Formula	Space group	Case	Theory	Remark	Result	experimental value
PbSrSn<sub>2</sub>O<sub>6</sub>	I-42m, no. 121	-	GGA-PBE	-	hole mass (harmonic mean over directions) 1.508 m_e	-
barium iron tantalate	Fm-3m, no. 225	-	GGA-PBE	doubtful: the gap is so narrow that the bands may be inverted	hole mass (harmonic mean over directions) 0.708 m_e	-
Mg<sub>7</sub>S<sub>3</sub>Se<sub>2</sub>Te<sub>2</sub>	Imm2, no. 44	-	GGA-PBE	-	hole mass (harmonic mean over directions) 0.606 m_e	-
In2TeSe	-	sheet	GGA-PBEsol	-	hole mass (harmonic mean over directions) 0.212 m_e; mean in-plane Young's modulus of the sheet 46.68 N/m	-
10H-zinc sulfide	-	-0.5% uniaxial deformation along [11-20]	DFT-LDA	-	hole mass (harmonic mean over directions) 0.361 m_e	unstrained ZnS (phase not stated): hole mass = 0.58 m_e (300 K, zincblende and wurtzite not distinguished)
yttrium chloride	-	two-dimensional (2D) nanosheet	GGA-PBE	-	hole mass (harmonic mean over directions) 1.599 m_e	-
MgCd2ZnTe4	Cm	-1% uniaxial strain along [001]	GGA-PBE	-	hole mass (harmonic mean over directions) 0.219 m_e; energy relative to the unstrained cell 0.490 meV/atom; uniaxial stress, positive in tension -0.408 GPa	-
Ge<sub>3</sub>Si<sub>2</sub>	R3m, no. 160	biaxially strained by -1.6% in the (0001) plane	DFT-LDA	-	hole mass (harmonic mean over directions) 0.089 m_e	-